Computed values

(001)-(2×1) surface of Si, clean away from the reaction site, reaction SiHCl* → SiCl* + H* (decomposition of an adsorbed fragment; the group's H moves to a surface Si atom that is two bonds from its site) bridging the two atoms of one dimer (Si and Si), 2.36 nm² simulation cell | r2SCAN+rVV10 (remark: this method missed its lab check on barriers; the path was followed in a higher electronic state) | activation barrier 1.00 eV | reverse barrier 1.08 eV